Calculations on the decomposition of WOF4* to WF4* + O* over silicon-terminated tetragonal WSi2(112) with preadsorbed iodine (5.6 atoms/nm²) (cell cross-section 1.24 nm^2) with RPBE//rev-vdW-DF2 (remark: the layer has a lower arrangement that the search missed; the surface itself rearranges; the layer rearranges into a higher form than its reference, and a lower one may exist; may include a further rebuilding of the surface; DFT didn't follow the whole path; it binds differently on the clean surface; the clean surface's value is doubtful) yield a ΔEa,app (covered − clean), with gas-phase reference states of 2.20 eV.
With LAK on r2SCAN geometries, we obtain for a Zn atom (bonded to 4 O; to 5 O without the defect; 2.21 Å from the defect) at an O vacancy (charge +2; the missing O was bonded to 1 In and 3 Zn; nearest metals Zn at 1.6 Å, Zn at 2.2 Å, Zn at 2.2 Å, In at 3.2 Å and In at 3.3 Å) in amorphous ternary oxide containing indium and zinc in a mole ratio of 1 to 2 (remark: such values missed their lab check; a learned potential made the glass; includes a lasting rearrangement of the glass) a ⁶⁷Zn NQCC (C_Q) of 16.7 MHz.
Calculations on V_Si near the interface of HfO2 over SiO2 on Si(110) (0.8 Å into the Si from interface 1, the upper (110) face of Si against SiO2, at a site bonded to 1 O + 3 Si, Fermi level at the VBM of Si, against Si) with HISS (remark: one site in one model; includes a wider rearrangement of the stack; the carrier is trapped on other atoms nearby; not checked against measurements) yield an E_f (q = -1) of 3.84 eV.
Calculations on the reaction Si-C + CH3OH → Si-OCH3 + H-C of one molecule with one Si-C bond in amorphous SiOCN with 11 at.% H (Si40O40N18C10H14 model) (at a typical Si–C linkage of 1.84 Å, target Si bonded to 1 O and 3 C, leaving C to 2 H and 2 Si, with Si–C–X angles of 105°, 109° and 114°) with r2SCAN+rVV10 (remark: the glass is a bond-switching model) yield a calculated Eg(Γ) before the molecule arrives of 4.68 eV, a calculated Γ-point band gap of the supercell in the pre-reaction complex of 4.63 eV, a calculated Eg(Γ) at the transition state of 4.50 eV and a calculated Eg(Γ) of the product cell of 4.65 eV.
Calculations on Be on Ga's site at the Ga core of the Frank partial of vacancy type in gallium arsenide (F-43m) ((111) stacking fault bounded by a 1/3⟨111⟩ partial running along ⟨110⟩, minimum-energy core found, linear defect density 1 per 16.0 Å) with DFT-r2SCAN (remark: not checked against measurements; includes the potential of a charged line, which depends on the cell) yield a core-site defect level (+1/-1) above bulk Ev of 0.22 eV.
Calculations on RuCp2 adsorbed on bare C54-TiSi2(001) (coverage 0.64 per nm², intact) with r2SCAN+rVV10 (remark: partly dissociated, with a bond stretched by over 18%; the thin slab distorts; the surface is metastable, as it has a lower form; a bond of the surface opens) yield a deformation energy of the surface of 0.63 eV, an adsorbate contribution to the deformation energy of 8.46 eV, an interaction energy of the deformed adsorbate and surface of -11.67 eV and a ΔEc,nl on adsorption (nonlocal dispersion term) of -0.80 eV.
With DFT-r2SCAN, we obtain for a free-standing 0.64 nm thick (111) film of triniobium aluminide (Pm-3n) (9 atomic layers, symmetric Al termination) (remark: not checked against measurements) an energy ΔE above the bulk crystal at T = 0 K with Al metal as the reservoir for atoms in excess of stoichiometry of 0.683 eV per atom and a surface energy per nominal area at 0 K (excess atoms referenced to Al metal) of 1.98 J/m^2.
With RPBE on rescaled r2SCAN geometries, we obtain for a free-standing 0.57 nm diameter [111] nanowire of OsAl (Pm-3m) (10 atoms per unit cell, composition Al5Os5) (remark: not checked against measurements; partly reconstructed from the ideal cut) an E − E_bulk per atom at 0 K of 1.409 eV per atom and an excess energy normalized by the nominal surface area at 0 K of 2.35 J/m^2.
With LAK on r2SCAN geometries, we obtain for an In atom (bonded to 6 O; 3.94 Å from the defect) at two interstitial H from a split H2 (charge 0; as one H on metal and a hydroxyl; the metals nearest to either H are In at 1.9 Å, In at 2.4 Å, Ga at 2.4 Å, In at 2.5 Å and In at 2.9 Å) in amorphous In-Ga oxide (In:Ga = 3:1) (remark: such values missed their lab check, which had only other elements; a learned potential made the glass) a ¹¹⁵In quadrupolar coupling constant C_Q of 203 MHz.
With HISS, we obtain for an oxygen vacancy defect paired with a substitutional aluminum impurity at the gallium site (v_O–Al_Ga) in β-gallium oxide (C2/m) (6 O around the Ga site (mean 2.00 Å) and 3 Ga around the O site (mean 1.87 Å), M = 1 μ_B for charge +1, 0 μ_B for charge 0, charge +1 in its metastable form) (remark: one charge is never the lowest (negative U); the pair isn't bound at some charges; such values missed their lab check) an emission bandwidth at 0 K for electron capture by a center of charge +1 of 0.57 eV.
With r2SCAN+rVV10 with PBEsol's Born charges and ε∞, we obtain for TiO2:V (anatase, 4 V in place of Ti plus 1 vacant Ti site per 12 f.u.) (space group P1, lowest-energy configuration sampled, fully relaxed at zero pressure, a ≤ b in the parent anatase frame, single domain, strain held fixed, 0 K) (remark: this method missed its lab check; the cell is polar, so this may be a frozen ferroelectric's response) an orientationally averaged static dielectric constant of 46.7, a static dielectric constant along a of 68.7, a static dielectric tensor component εbb of 45.9 and a static relative permittivity along the c axis of 25.6.
Calculations on a nitrogen vacancy defect paired with an aluminum vacancy defect (v_N–v_Al) in w-aluminum nitride (μ_tot(q = +1) = 1 μB, μ_tot(q = 0) = 0 μB, q = 0 in a metastable atomic configuration) with DFT-r2SCAN (remark: from an extrapolated curve; such barriers missed their lab check, and real ones can be far lower) yield a ΔEb for hole capture, q = 0 (classical, from potential energy curves along the configuration coordinate) of 0.43 eV.
With r2SCAN+rVV10, we obtain for the reaction O-H* + SiH(NMe2)3 → O-SiH(NMe2)2* + HNMe2 (first ligand exchange) on hydroxylated monoclinic HfO2 (-111) with terminal OH, bridging OH and H2O densities of 2.3, 2.3 and 2.3 nm⁻² respectively (periodic surface cell, 1.31 nm²) (remark: not checked against measurements) an adsorption energy before reaction (negative if bound) of -0.91 eV, a reaction energy from separated reactants to separated products of -1.01 eV, a reaction energy at the most stable site found, from separated reactants to separated products of -1.42 eV, a ΔE_rxn from the separated reactants to the adsorbed products, prior to desorption of -1.59 eV and an energy of desorption of the gaseous product of 0.58 eV.
With HSE06-D3(BJ)//r2SCAN+rVV10, we obtain for a neutral N atom on Ge's site in Cl-terminated Ge(001)-(2×1) (periodic surface cell, 1.28 nm²) (remark: r2SCAN+rVV10 missed its lab check; includes a rearrangement of the surface) an E_seg(9→2), negative = favourable of -0.93 eV, a layer-9-to-layer-3 segregation energy, inter-row position, negative values favour segregation of 0.14 eV and a layer-9-to-layer-4 segregation energy, inter-row position, negative values favour segregation of 0.08 eV.
With PBEsol on r2SCAN geometries, we obtain for interstitial Ag in RuSi (Pm-3m) (remark: not checked against measurements; it pushes an atom of Si off its site) a dissolution energy of Ag, referenced to bulk Ag of 8.19 eV.
Calculations on a C atom (bonded to 3 H and N; one of 4 alike) of intact adsorbed Zr(NEtMe)4 on bare cubic TaN(100), distorted (coverage 0.65 per nm²) with PBEsol ΔSCF on r2SCAN+rVV10 geometries (remark: its lab check passed, but had no case like this; the thin slab distorts; the surface is metastable, as it has a lower form; the slab is probably too thin, so it may be 0.4 eV off; the hole is probably overscreened in this small cell) yield a C 1s binding energy (referenced to the Fermi level, calibrated to one measured line) of 286.18 eV.
With harmonic transition-state theory on optB88-vdW//rev-vdW-DF2, we obtain for the step Si3H8* + Cl* -> SiH3SiH2SiH2* + HCl* on Si-terminated tetragonal MoSi2(112) at 8.1 Cl per nm² precoverage (cell cross-section 1.24 nm^2) (remark: the same calculation in rev-vdW-DF2 missed its lab check on clean surfaces' barriers; the surface itself rearranges; the layer has a lower arrangement that the search missed; the barrier may be too high, as the path starts above the reactants' lowest state; the layer rearranges into a higher form than its reference, and a lower one may exist; may include a further rebuilding of the surface) a log10 of the forward rate constant in s⁻¹ at 200 °C, per site at unit coverages of -10.6, a log10 of the forward rate constant in s⁻¹ at 300 °C, per site at unit coverages of -6.5 and a log10 of the forward rate constant in s⁻¹ at 400 °C, per site at unit coverages of -3.7.
With HSE06 + one-dimensional multiphonon theory, we obtain for a substitutional aluminum impurity at the germanium site (Al_Ge) in α-quartz germanium dioxide (μ_tot(q = +1) = 2 μB, μ_tot(q = 0) = 1 μB, q = 0 in a metastable atomic configuration) (remark: the carrier changes its orbital on the way; near or past the s-wave limit, so it only shows fast capture; such values missed their lab check badly, and real capture can be far faster) a σp (direct multiphonon, 300 K, q = 0) of 1.4e-14 cm², a σp (direct multiphonon, 150 K, q = 0) of 2e-14 cm², a σp (direct multiphonon, 450 K, q = 0) of 1.1e-14 cm², a nonradiative hole capture coefficient at 300 K, direct multiphonon emission, for a centre initially in charge state 0 of 5e-08 cm³/s and an Ea(σp) near 300 K, q = 0 before capture of -0.01 eV.
With PBEsol (partly with r2SCAN force constants) + T-matrix and Boltzmann transport, we obtain for K on Si's site in 4H-SiC (P63mc) (4H polytype, quasi-cubic (k) Si site, charge +1, 2 unpaired electrons, no free-carrier scattering, 1e20 defects/cm³) (remark: the same calculation in r2SCAN missed its lab check on dopants that give free carriers; the defect's scattering is probably a little low; leaves out scattering by the defect's spin or reorientation; from a small supercell, whose images affect the defect strongly) an average phonon-defect scattering rate at 2 THz due to force-constant changes only of 3.4 ns⁻¹, an average phonon-defect scattering rate at 3 THz due to force-constant changes only of 61 ns⁻¹, an average phonon-defect scattering rate at 4 THz due to force-constant changes only of 180 ns⁻¹, an average phonon-defect scattering rate at 6 THz due to force-constant changes only of 160 ns⁻¹, an average phonon-defect scattering rate at 8 THz due to force-constant changes only of 160 ns⁻¹ and an average phonon-defect scattering rate at 12 THz due to force-constant changes only of 110 ns⁻¹.
With HSE06 on r2SCAN geometries, we obtain for an In atom (bonded to 5 O; 2.94 Å from the defect) at interstitial H (charge -1; as a hydroxyl; nearest metals Zn at 2.4 Å, Zn at 2.5 Å, Zn at 2.7 Å, Zn at 2.8 Å and Zn at 2.8 Å) in amorphous ternary oxide containing indium and zinc in a mole ratio of 1 to 5 (remark: such values missed their lab check, which had only other elements; a learned potential made the glass; it may ionize in a larger cell; metals trap two of the electrons, and in HSE06 such forms are almost never as stable as charge +1; the sign means little, as η is near 1) a ¹¹⁵In quadrupolar coupling constant C_Q of -250 MHz.
With HISS, we obtain for the F_O defect in a-In-Ga-O (In/Ga = 2/1) (remark: a learned potential made the glass; not checked against measurements; a lower hop is often missed; one hop doesn't show how mobile it is; the sites that gave a value needn't be typical) a σ_site of the lowest single-jump barrier for F migration, charge +1 of 0.75 eV.
With DFT-r2SCAN, we obtain for a Ga atom (bonded to 4 O; 3.46 Å from the defect) at an O vacancy holding two H (charge +2; as one H on metal and a hydroxyl; the missing O was bonded to 2 Ga and 1 Zn; nearest metals Ga at 1.5 Å, Zn at 2.4 Å, Ga at 2.5 Å, Zn at 3.1 Å and Zn at 3.3 Å) in amorphous ternary oxide containing gallium and zinc in a mole ratio of 1 to 1 (remark: such values missed their lab check; a learned potential made the glass) a ⁷¹Ga QCC (C_Q) of -13.1 MHz and an electric field gradient asymmetry parameter of 0.17.
Calculations on a substitutional technetium impurity at the titanium site (Tc_Ti) in tetragonal strontium titanate (I4/mcm) (charge 0, spin 3/2, about C1 symmetry, nucleus: O with 1 Ti at 1.90 Å, 1 Tc at 2.00 Å and 2 Sr at 2.67 to 2.72 Å, 2.0 Å from the atom with the most spin) with DD-PBE0 on HSE06 geometries (remark: some of the distortion may be the host's own) yield a ¹⁷O isotropic hyperfine coupling constant of 0.88 MHz, an anisotropic part b of the ¹⁷O hyperfine interaction (A∥ = a_iso + 2b) of 1.80 MHz, a ¹⁷O NQCC of -2.49 MHz and a Voronoi spin population of the atom of 0.080 electrons.
With RPBE//rev-vdW-DF2, we obtain for the reaction Ru(CO)5* → Ru(CO)4* + CO* on Al-terminated RuAl(100) precovered with 5.0 C2H5 per nm² (1.61 nm² cell) a transition-state energy referenced to the vapour-phase reactant of 3.61 eV and a ΔEa,app (covered − clean), with gas-phase reference states of 4.26 eV.